{"compound": "Ba2IrSnN", "space_group": "P4/mmm, no. 123", "method": "r²SCAN+rVV10", "average QTAIM atomic volume of Ba [Å^3]": 26.7, "average QTAIM atomic volume of Ir [Å^3]": 28.1, "average QTAIM atomic volume of Sn [Å^3]": 40.4, "average QTAIM atomic volume of N [Å^3]": 13.1}
{"compound": "BaPt3Au2", "space_group": "P6/mmm", "method": "r2SCAN", "average QTAIM atomic volume of Ba [Å^3]": 23.0, "average QTAIM atomic volume of Pt [Å^3]": 20.4, "average QTAIM atomic volume of Au [Å^3]": 18.8}
{"compound": "BaCaSnSb2", "space_group": "Cmc21", "method": "r²SCAN+rVV10", "average QTAIM atomic volume of Ba [Å^3]": 30.6, "average QTAIM atomic volume of Ca [Å^3]": 15.6, "average QTAIM atomic volume of Sn [Å^3]": 32.2, "average QTAIM atomic volume of Sb [Å^3]": 48.1}
{"compound": "FeSn", "space_group": "C2/m", "method": "r2SCAN", "average QTAIM atomic volume of Fe [Å^3]": 13.5, "average QTAIM atomic volume of Sn [Å^3]": 22.2}
{"compound": "YCuAuSi2", "space_group": "I-4m2", "method": "r2SCAN", "average QTAIM atomic volume of Y [Å^3]": 15.3, "average QTAIM atomic volume of Cu [Å^3]": 13.7, "average QTAIM atomic volume of Au [Å^3]": 22.5, "average QTAIM atomic volume of Si [Å^3]": 16.7}
{"compound": "La3Tl5", "space_group": "Cmcm", "method": "r2SCAN", "average QTAIM atomic volume of La [Å^3]": 25.6, "average QTAIM atomic volume of Tl [Å^3]": 32.9}
{"compound": "LaZn3N3", "space_group": "P63/mmc, no. 194", "method": "r2SCAN", "average QTAIM atomic volume of La [Å^3]": 17.5, "average QTAIM atomic volume of Zn [Å^3]": 11.5, "average QTAIM atomic volume of N [Å^3]": 13.7}
{"compound": "Cs3H2I3", "space_group": "P-1, no. 2", "method": "r²SCAN+rVV10", "average QTAIM atomic volume of Cs [Å^3]": 40.8, "average QTAIM atomic volume of H [Å^3]": 8.1, "average QTAIM atomic volume of I [Å^3]": 58.2}
{"compound": "C11H19NO4", "space_group": "P1, no. 1", "method": "r²SCAN+rVV10", "average QTAIM atomic volume of C [Å^3]": 7.6, "average QTAIM atomic volume of H [Å^3]": 6.3, "average QTAIM atomic volume of O [Å^3]": 16.6, "average QTAIM atomic volume of N [Å^3]": 11.1}
{"compound": "AgRu(SO4)2", "space_group": "C2/m", "method": "r2SCAN", "average QTAIM atomic volume of Ag [Å^3]": 19.6, "average QTAIM atomic volume of Ru [Å^3]": 11.9, "average QTAIM atomic volume of S [Å^3]": 3.7, "average QTAIM atomic volume of O [Å^3]": 13.9}
{"compound": "Ag5In6", "space_group": "C2/m, no. 12", "method": "r2SCAN", "average QTAIM atomic volume of Ag [Å^3]": 20.1, "average QTAIM atomic volume of In [Å^3]": 23.0}
{"compound": "KVO2(SeO4)·3H2O", "space_group": "P21, no. 4", "method": "r2SCAN", "average QTAIM atomic volume of K [Å^3]": 20.2, "average QTAIM atomic volume of V [Å^3]": 6.7, "average QTAIM atomic volume of H [Å^3]": 1.9, "average QTAIM atomic volume of Se [Å^3]": 8.2, "average QTAIM atomic volume of O [Å^3]": 16.6}